Simulation summary

## pristine Mo(110), surface Mo atom (bonded to H and 10 Mo, and to Al of the adsorbate; level with the adsorbate-free surface's top heavy atom) beside the adsorbed product of the step AlHMe2 → AlMe2* + H*, coverage 0.89 × 10¹⁴ cm⁻²
r2SCAN on r2SCAN+rVV10 geometries results
remark: the product may have lower forms
Bader charge on Mo in the ground state: -0.06 e
atoms-in-molecules (AIM) charge on Mo with the core vacancy present and its charge counted: -0.52 e

## IrAl [Pm-3m], Mo on Al's site
r2SCAN results
Bader charge on Mo: 0.90 e
magnetic moment on the Mo atom: 1.51 μB
defect relaxation volume: 6.4 Å^3
d_min(Mo-Ir): 2.65 angstrom
d_min(Mo-Al): 2.98 angstrom

## additional molybdenum atom in the amorphous ZnSnO3 matrix, total charge +5, sample mean over the set of cells
r2SCAN results
remark: a learned potential made the glass; charge or spin leaves the guest in some cells
Bader charge of Mo at the start of migration: 2.84 e
total magnetic moment in the initial state of migration: 1 μB
NN distance of Mo (initial state, IS, of the migration path): 1.77 angstrom
E_strain of the glass (initial state of migration): 11.06 eV

## Ta4N5 [No. 87], Mo_i defect
r2SCAN results
Bader charge on Mo: 1.21 e
magnetic moment on the Mo atom: 0.64 μB
defect relaxation volume: 6.0 Å^3
d_min(Mo-N): 2.21 angstrom

## hydroxylated wurtzite ZnO(0001), with 5.6 bridging OH per nm², Mo atom (bonded to 6 C) of intact adsorbed Mo(CO)6, coverage 0.92 per nm²
r2SCAN on r2SCAN+rVV10 geometries results
remark: the slab has an unscreened polarization field; a bond of the surface opens
Bader charge on Mo in the ground state: 1.39 e
atoms-in-molecules (AIM) charge on Mo with the core vacancy present and its charge counted: 1.08 e
change in adsorbate Bader electron population from the ground state to the core-hole state (overestimates electron transfer): 0.18

## an extra Mo atom in amorphous Hf2Si2O5N2, charge 0, mean over cells' lowest sites
r2SCAN results
remark: a learned potential made the glass
Bader charge of Mo: 0.95 e
N↑ − N↓: 1 μB

## additional molybdenum atom in the amorphous GeS2 matrix, total charge 0, sample mean over the set of cells
r2SCAN results
remark: a learned potential made the glass; the guest binds to a flaw of the glass in some cells
Bader charge of Mo at the start of migration: 1.43 e
total magnetic moment in the initial state of migration: 0.0 μB
NN distance of Mo (initial state, IS, of the migration path): 2.11 angstrom
E_strain of the glass (initial state of migration): 5.30 eV

## clean bixbyite In2O3(111) surface, Mo atom (in F5Mo; bonded to 5 F, and to O of the surface) of reacted MoF6 (split into F5MoO (with O from the slab, on In) and F (on In)), coverage 0.56 × 10¹⁴ cm⁻²
r2SCAN on r2SCAN+rVV10 geometries results
remark: other products may be lower
Bader charge on Mo in the ground state: 3.03 e